Computed values

| Crystal | Symmetry | Case | Functional | Remark | log₁₀[D(100 °C)/(m² s⁻¹)] | log₁₀[D(400 °C)/(m² s⁻¹)] | log₁₀[D(800 °C)/(m² s⁻¹)] | Arrhenius activation energy E_a of diffusion at 400 °C [eV] | log10 D_0 (D_0 in m²/s, T = 400 °C) |
|---|---|---|---|---|---|---|---|---|---|
| Hf | P63/mmc | F migration by the interstitial mechanism, in the fastest direction, nearly isotropic | r2SCAN + harmonic transition-state theory | not checked against measurements | -26.3 | -17.5 | -13.4 | 1.47 | -6.5 |
| Ti5Si3 | P63/mcm | He migration by the interstitial mechanism, in the fastest direction, along [001] | r2SCAN + harmonic transition-state theory | not checked against measurements | -9.4 | -7.3 | -6.3 | 0.36 | -4.6 |